Simulation summary

HSE06 hybrid DFT predicts that Ba2ZrHfO6 in P4/mmm has a calculated E_gap of 4.85 eV.

rVV10 gives ordered Ta0.5Nb1.5Se in P4mm, tetragonal (+3% isotropic strain within the (001) plane) a volume of 20.5 Å^3/atom.

HSE06 hybrid DFT gives SrPdPt2O6 in Cmmm (+3% biaxial strain in the (100) plane) (remark: doubtful) a calculated direct band gap of 1.408 eV.

DFT-LDA predicts that Sr3AlO in Pm-3m, cubic has a volume of 25.8 Å^3/atom.

DFT-LDA gives AlSn3C3N in Pm a formation energy from the elements of 0.31 eV per atom.

r2SCAN meta-GGA predicts that Y5GaN6 in P2/m, monoclinic (in the Sc5GaN6 lattice) has a calculated direct band gap of 0.296 eV.

DFT (PBEsol) gives Sr2AuGe in Amm2, orthorhombic a formation energy from the elements of -0.62 eV per atom.

r²SCAN+D3(BJ)-ATM predicts that Ca2PtGaO6 in R-3, rhombohedral has a formation energy from the elements of -2.06 eV per atom.

DFT-LDA gives CsMgAs in P4/nmm, tetragonal a lowest ω_opt(Γ) (< 0 if imaginary) of 61.31 1/cm.

HSE06 hybrid DFT gives LaAu2B2C in I4/mmm a calculated E_gap of 0.00 eV.

DFT (PBEsol) gives NaGdSe2 in R-3m, rhombohedral (-0.8% isotropic strain within the (0001) plane) a lowest ω_opt(Γ) (< 0 if imaginary) of 110.1 1/cm.

DFT (PBEsol) gives Cd5ZnS6 in P3m1 (remark: without LO-TO splitting) a top zone-centre optical mode of 323 1/cm.